Q: What does PBEsol give for SnPb7 in Pmm2?
A: The electronic density of states near the Fermi level (within about 0.2 eV) is 0.291 states/eV per atom.

Task: estimate the PBE result for CGeSnV in Pmm2 (on the lattice of GeSiCSn).
Answer: electronic density of states near the Fermi level (within about 0.2 eV) 0.608 states/eV per atom and ⟨vF⟩ 3.862 10⁵ m/s

Q: What does LDA give for AgAl3 in P-6m2 (remark: doubtful)?
A: The electronic density of states near the Fermi level (within about 0.2 eV) is 0.429 states/eV per atom and the ⟨vF⟩ is 8.121 10⁵ m/s.

Task: estimate the optB88-vdW result for Co3Ir3MoTi in Pm.
Answer: electronic density of states near the Fermi level (within about 0.2 eV) 0.735 states/eV per atom